First-principles data

compound & space group & system & method & remark & result \\
\hline
ScPd$_2$In$_7$ & I4/mmm, No. 139 & (1 0 0) facet, 4.5 Å thick film & DFT-LDA & - & work function 4.27 eV \\
Mn3SnN & Cmcm & - & BEEF-vdW & doubtful: it includes the strain energy of another functional's geometry & formation energy -0.03 eV/atom \\
TiWCu & - & slab model of the (100) surface, around 8 Å in thickness, indices relative to the ordered structure's axes, outermost Cu exchanged for Ni & HSE12s & - & work function 3.82 eV \\
CrTa2NbC4 & R3m & W substituting for Nb, 1 in 4 & HSE & - & density of states within about 0.4 eV of the Fermi level 0.234 states/eV per atom; spin polarisation near the Fermi level -9.15 %; net spin moment of the cell 9.853 μB; largest spin moment on one atom 2.545 μB \\